First-principles data

In the lab, MgF2 (P42/mnm) shows a band gap of 12.0 eV. Calculations on rutile MgF2 (space group P42/mnm) with HSE03 yield a calculated min. direct gap of 9.020 eV.
With r²SCAN+rVV10, we obtain for ordered In0.25Ga0.75S (space group P3m1) (under biaxial strain of +1% in the (0001) plane) a conduction-band effective mass of 0.20 m0.
Calculations on CuSbOS (space group R3m) (2 GPa) with DFT-PBE yield a unit-cell parameter a of 3.884 Å, a c-axis lattice parameter of 15.80 Å, a crystal density of 5.632 g/cm^3, an average nearest-neighbor distance ⟨d_NN⟩ of 2.257 Å, a shortest S nearest-neighbour distance of 2.271 Å and a maximum first-shell bond length around sulfur of 2.476 Å.
With DFT-r2SCAN, we obtain for ScAl3C3 (space group P-6m2) a density of electronic states g(E) within roughly 0.2 eV on either side of the Fermi level of 0.488 states/eV per atom.
With DFT-PBEsol, we obtain for NbMo (space group R-3m) a formation energy per atom of 0.27 eV/atom.
Calculations on CaCrCl5 (space group C2/c) (nonmagnetic calculation) with DFT-PBEsol yield a volume per atom of 23.2 Å³/atom.
Calculations on Mg3CdO4 (space group Pm-3m) (at 4.5 GPa) with DFT-PBEsol (remark: without LO-TO splitting) yield a maximum zone-center phonon frequency (no LO-TO splitting) of 594 1/cm.
With rigid-ion Morse (force field), we obtain for TiSiO4 (space group Cmmm) (+0.8% strain applied along the [100] axis) an energy relative to the unstrained structure of 0.605 meV/atom and a stress along the uniaxial loading direction (positive for tension) of 2.522 GPa.